When a neutral oxygen vacancy defect in PrInO3 perovskite (O-rich conditions) is calculated with DFT (r2SCAN), the defect formation energy is 5.0 eV. We ran r2SCAN+U on zinc-blende CoO and found that its total magnetic moment per atom is 0.0 μ_B/atom. We ran r2SCAN+rVV10 on HgGeSb2 (I-42d) and found that its shear modulus G is 24 GPa and its Young's modulus E is 62 GPa. We ran DFT (r2SCAN) on AuTi7(CO3)16 (P-1) (remark: the magnetic order is undecided) and found that its maximum local magnetic moment is 0.25 μB, its saturation magnetization is 0.01 T and its magnetic energy difference ΔE = E_other − EFM (lowest-energy other order) is 0.0 meV per magnetic atom. When GaO (Pbca, No. 61) is calculated with DFT (r2SCAN), the mean atomic volume is 14 Å³/atom. When a dilute Mg dopant in CuAl2-type FeGe2 is calculated with DFT (r2SCAN), the solution energy of Mg is -0.20 eV, the heat of solution of magnesium at its solubility limit is 0.33 eV and the volume change per Mg solute atom is 2.9 Å3. We ran r2SCAN+rVV10 on InSnTe (R-3m, No. 166) and found that its shear modulus G is 15 GPa and its Young's modulus E is 38 GPa. When enargite-type Cu3PS4 is calculated with hybrid DFT (HSE06), the computed smallest direct gap is 2.52 eV, the density is 4.13 g cm⁻³ and the energy above the convex hull of competing phases is -92 meV/atom.